Computed values

compound; symmetry; measured; functional; remark; ΔHf [eV/atom]
AgMg2CaSi; I4mm; -; SevenNet-0 (machine-learned potential); -; -0.27
La2AgSi2; C2/m; -; PBEsol; -; -0.65
IrRuNiSi3; Pm; -; PBEsol; -; -0.57
AlCoGe; Pnma; -; WC; doubtful: it includes the strain energy of another functional's geometry; -0.36
GaCoSc2Ge; C2/m; -; r²SCAN+rVV10; doubtful: it includes the strain energy of another functional's geometry; -0.70
ordered Cs0.5Rb0.5F2; I4_1/amd; -; r²SCAN+SOC; doubtful: it includes the strain energy of another functional's geometry; -1.88
CaBi2S4; R-3m; -; r²SCAN+D4; doubtful: it includes the strain energy of another functional's geometry; -1.03
SrGeSb2O8; C2/m; -; HSE06; doubtful: it includes the strain energy of another functional's geometry; -1.63
HfCuGa2; Cmcm; -; LDA; doubtful: it includes the strain energy of another functional's geometry; -0.37
Tl4CuIr3La2; P-4m2; -; optPBE-vdW; -; -0.08
Ga2Au2Pd3; C2/m; -; r²SCAN; -; -0.39
SnIr; P2_1/c; -; PBEsol; -; -0.08
SnCdCu2S4; P1; -; r²SCAN; -; -0.45
SnCdMg2O4; Imm2; -; HSE06; doubtful: it includes the strain energy of another functional's geometry; -1.67
BiAsTe3; C2/m; -; rVV10; -; -0.08
TiS2; Pa-3; TiS2 (hexagonal, P-3m1): formation enthalpy = -407.1 kJ/mol (298 K); r²SCAN+D3(BJ); -; -1.27